- hexagonal Mg₂Ti₃O₈ [P6₃mc], neutral missing Mg atom (VMg) (4-fold site), 26-atom cell: DFT-PBEsol average outward displacement of the defect's nearest neighbors 0.154 Å, largest host-atom relaxation distance 0.182 Å